Q: What does HSE06 give for neutral V_{C} (next to 4 Si) in SnSi4C [No. 8] (36 atoms per supercell, pure elements as reference) (remark: doubtful: it includes the strain energy of another functional's geometry)?
A: The E_form is 0.59 eV.

Task: estimate the SOGGA11 result for SrYAuSe3 [P21/m].
Answer: ΔHf -1.48 eV per atom